| Crystal | Case | Functional | Remark | Monolayer thickness (from the uncoated surface's top atom to the molecules', not counting H) [Å] |
|---|---|---|---|---|
| bare Mo(110) | ordered monolayer of the thiol C18H38S (R-SH → RS* + ½ H2, R = octadecyl), 4.09 molecules per nm², 2 per cell | rev-vdW-DF2 | this kind of calculation missed its lab check | 18.8 |
| bare Cu(100) substrate | ordered monolayer of the sulfonic acid C18H38O3S (R-SO3H → RSO3* + ½ H2, R = octadecyl), areal density 5.26 nm⁻², 2-molecule supercell | rev-vdW-DF2 | this kind of calculation missed its lab check | 23.3 |